Computed values

Br-modified hydroxylated m-HfO₂(-111) (2.3 terminal + 2.3 bridging OH/nm², 0.8 OH/nm² replaced by Br), recoil ejection of Hf from the surface, Hf launched straight out along the surface normal, 6×Hf-O + 1×Hf-Br bonds, 2.12 Å under the highest atom, A = 1.31 nm², T = 0 K by r2SCAN molecular dynamics (remark: not checked against measurements; it passes close to another atom; from the kinematics of one elastic head-on hit from behind, so not a sputtering threshold) => incident He ion energy Ei at which T_max reaches the recoil threshold 251 eV, incident Ne ion energy Ei at which T_max reaches the recoil threshold 59.0 eV, incident Ar ion energy Ei at which T_max reaches the recoil threshold 36.1 eV, incident Kr ion energy Ei at which T_max reaches the recoil threshold 24.8 eV, incident Xe ion energy Ei at which T_max reaches the recoil threshold 22.1 eV, lowest primary electron energy able to impart the threshold recoil 922 keV
MgO(100), initially bare, with O swapped for 2 Cl at 0.7 nm⁻², recoil ejection of Cl from the surface, Cl recoil perpendicular to and away from the surface, outermost site, 2 Cl–Mg surface bonds, cell area 1.41 nm², 0 K by r2SCAN molecular dynamics (remark: not checked against measurements; it probably comes clear as an ion, and the cost of making it neutral is counted; from the kinematics of one elastic head-on hit from behind, so not a sputtering threshold) => incident He ion energy Ei at which T_max reaches the recoil threshold 14.2 eV, incident Ne ion energy Ei at which T_max reaches the recoil threshold 5.61 eV, incident Ar ion energy Ei at which T_max reaches the recoil threshold 5.21 eV, incident Kr ion energy Ei at which T_max reaches the recoil threshold 6.21 eV, incident Xe ion energy Ei at which T_max reaches the recoil threshold 7.75 eV, lowest primary electron energy able to impart the threshold recoil 77.9 keV